Computed values

bare RuAl (110) substrate, surface Ru atom (bonded to 6 Al and 4 Ru, and to N of the adsorbate; 0.2 Å above the adsorbate-free surface's top heavy atom) beside intact adsorbed HNEt2, at a coverage of 1.00/nm² by r2SCAN ΔSCF on r2SCAN+rVV10 geometries (remark: its lab check passed, but had no case like this) -> Ru 3d5/2 binding energy shift relative to the substrate peak 0.17 eV, Ru 3d5/2 initial-state shift vs. the substrate line 0.29 eV, final-state relaxation term in BE(Ru 3d5/2) − BE(substrate Ru 3d5/2) -0.12 eV